With RPBE//rev-vdW-DF2, we obtain for the reaction Al(acac)* → Al* + acac* on Ru(10-15) (acac: acetylacetonate) (remark: the barrier may be too low, as DFT didn't follow the whole path) an activation barrier from the adsorbed reactant of 1.12 eV. With RPBE//rev-vdW-DF2, we obtain for the bond-breaking step MoF2* → MoF* + F* on iodine-precovered molybdenum (110), 6.2 I nm⁻² (in-plane cell area 1.12 nm²) (remark: the saddle has no imaginary mode on a rigid slab) an activation barrier from the adsorbed reactant of 0.54 eV, a reverse activation barrier from the separately adsorbed products of 0.66 eV and an energy of the transition state less that on the clean surface, both relative to the gas of 1.22 eV.